r²SCAN predicts that U2BN [Cmcm] has a density of 13.93 g/cm³, an energy above competing phases of 221 meV/atom, a cohesive energy of 6.24 eV/atom and a states at Fermi level of 0.90 per eV per atom. HSE predicts that the lithium aluminum sulfide LiAlS2 [Pna2_1] has a calculated least direct gap of 5.40 eV. r²SCAN gives BaAgBi intermetallic [P6_3/mmc] a shear modulus of 24 GPa and a Young's modulus of 60 GPa. r²SCAN predicts that Mn3NiZnAl intermetallic [P3m1] has a density of 6.38 g/cm³, a cohesive energy of 3.45 eV/atom and a states at Fermi level of 0.242 per eV per atom. r2SCAN+U+rVV10 predicts that the lithium manganese chloride Li11Mn2Cl15 [Immm] has a formation energy of -1.94 eV per atom. PBEsol+DMFT at 600 K with a fixed double counting predicts that the manganese gallium germanide MnGaGe [P4/nmm] (double counting: fixed, kelvin: 600) has a magnetic ions' share of the states at the poorer edge of the gap by DMFT, taken as 0 if there is no gap or a wide band sets it of 0.0 %. r2SCAN+U+rVV10 predicts that TiVBr4F2 [P2/c] has a calculated band gap of 0.96 eV. GGA-PBE gives Ga2Zr4TiN3 [R3m] a formation energy of -1.25 eV per atom. r2SCAN+U+rVV10 gives ZnInI4Br [R3] a volume of 46.4 Å³ per atom. HSE predicts that the cesium rubidium scandium iodide CsRbSc2I6 [P6_3/mmc] has a calculated band gap of 0.86 eV. r2SCAN+rVV10 predicts that MgThSe3 [Pnma] has a density of 6.75 g/cm³, an energy above competing phases of 25 meV/atom and a cohesive energy of 5.05 eV/atom. HSE predicts that the sodium copper iodide NaCuI2 [I-42d] has a calculated band gap of 3.20 eV. r2SCAN+rVV10 predicts that the potassium silver telluride KAgTe [P6_3/mmc] has a formation energy of -0.74 eV per atom. HSE predicts that the strontium lutetium copper telluride SrLuCuTe3 [Pnma] has a calculated band gap of 1.33 eV. r2SCAN+U gives the cobalt manganese fluoride CoMnF4 [P2] a formation energy of -2.62 eV per atom. r²SCAN gives MgCo7 intermetallic [Fm-3m] a net magnetic moment of 1.50 μB per atom.